Calculated properties

crystal; space group; system; functional; remark; result
rhombohedral ZnIn2TiO6; R3, No. 146; chlorine dopant on an oxygen site (3-fold site), on 1 of 24 sublattice sites; HSE06; -; "theoretical largest eigenvalue gap in the neighborhood of the Fermi level 3.687 eV; theoretical gap between the highest occupied and lowest unoccupied levels 0.000 eV"
ScZrRu2; Fm-3m; (110) surface, 4.5 Å film; r2SCAN; -; "average nearest-neighbor distance ⟨d_NN⟩ 2.632 Å; slab thickness d between the centres of the outermost atoms 2.474 Å; shortest interatomic contact 2.605 Å"
LiTl2GaF6; P-3m1; (11-20) surface, 8.8 Å film; HSEsol; -; VBM depth below vacuum 8.21 eV
monoclinic PtNb2S6; C2/m, No. 12; nanosheet, 1 ML; TM; -; density of states within about 0.2 eV of the Fermi energy 0.142 states/eV per atom
Ti2Co2Ni2GaAl; P-4m2; neutral Al vacancy, 32-atom cell; r2SCAN; -; "density of states within about 0.4 eV of the Fermi energy 0.345 states/eV per atom; spin polarization near E_F 57.43 %; total spin magnetic moment of the cell 13 μB; largest single-site spin moment (m_max) 1.371 μB"
NbS3-I; -; silicon dopant on a sulfur site (site 4 of 6), on 1 of 24 sublattice sites; r²SCAN+SOC; doubtful: it includes the strain energy of another functional's geometry; substitutional energy 2.84 eV
rhombohedral PbBi2S4; R-3m, No. 166; nanosheet, thickness of 2 layers; LDA; -; E_vac − E_CBM 5.49 eV
cubic AgCu4Sn; F-43m, No. 216; lead dopant on a tin site, on 1 of 4 sublattice sites; r2SCAN; -; density of states within about 0.4 eV of the Fermi energy 0.357 states/eV per atom
monoclinic YVOSe2; C2/m, No. 12; neutral selenium-site vacancy (3-fold site), 30 atoms/cell; PBEsol+DMFT; -; "long-time d-shell moment in the paramagnet (maximum over sites) 2.694 μB; instantaneous d-shell moment (maximum over sites) 2.882 μB"
tetragonal La2Pd3AuAs4; P-4m2, No. 115; neutral interstitial oxygen atom, 30-atom supercell, referenced to the pure elements; AM05; doubtful: it includes the strain energy of another functional's geometry; ΔE_f -1.77 eV
tetragonal YTiIr2Al (100); I-4m2, No. 119; slab thickness = 4.0 Å; PBEsol; -; specific surface energy 1.79 J m-2
monoclinic Ba3Zn4Ge2 (110); C2/m, No. 12; slab thickness = 4.1 Å; r²SCAN+SOC; doubtful: it includes the strain energy of another functional's geometry; specific surface energy 0.60 J m-2
triclinic Ta9As2Te16; P1, No. 1; far configuration; optB88-vdW; -; density of states within about 0.4 eV of the Fermi energy 0.439 states/eV per atom
Mo2Zn9Al3; P-3m1; neutral Al-on-Mo antisite, 42-atom cell, from the pure elements; SOGGA; doubtful: it includes the strain energy of another functional's geometry; ΔE_f 1.99 eV
Sb4S3Se3; P21/m; neutral Sb vacancy (next to 3 S and 3 Se), 40-atom cell, from the pure elements; LDA; doubtful: it includes the strain energy of another functional's geometry; ΔE_f 3.09 eV
hexagonal Ta2CN; P-6m2, No. 187; phosphorus dopant on a carbon site, on 1 of 8 sublattice sites; HSEsol; -; density of states within about 0.4 eV of the Fermi energy 0.386 states/eV per atom
orthorhombic ordered WS0.5Se1.5; Imm2, No. 44; neutral selenium-site vacancy (site 3 of 3), 24 atoms/cell; HSE06; -; "theoretical largest eigenvalue gap in the neighborhood of the Fermi level 1.104 eV; theoretical gap between the highest occupied and lowest unoccupied levels 1.104 eV"
tetragonal Ti5In2Bi (100); I4/mmm, No. 139; slab thickness = 8.4 Å; PET-OMat-S (machine-learned potential); -; specific surface energy 1.13 J m-2
trigonal In5AlN5As; P3m1, No. 156; neutral arsenic antisite on the indium site (site 3 of 5), 36 atoms/cell; r2SCAN; -; "average nearest-neighbor outward relaxation at the defect site -0.022 Å; maximum change in position of a host atom 0.095 Å"
Hg2OS; I-42d; -; r2SCAN; -; formation energy per atom -0.20 eV per atom
SrLaAuIn; F-43m; neutral In vacancy, 32-atom cell; r2SCAN; -; "average nearest-neighbor outward relaxation at the defect site -0.020 Å; maximum change in position of a host atom 0.160 Å"
orthorhombic MnCoAlB2; Amm2, No. 38; -; PBEsol; -; volume 8.9 Å³ per atom
tetragonal YAlO2S; P4mm, No. 99; neutral oxygen-site vacancy, 40-atom supercell, referenced to the pure elements; PBEsol; -; ΔE_f 6.14 eV
rhombohedral BaNiCu2 (11-20); R3m, No. 160; slab thickness = 4.2 Å; MS0; doubtful: it includes the strain energy of another functional's geometry; specific surface energy 0.94 J m-2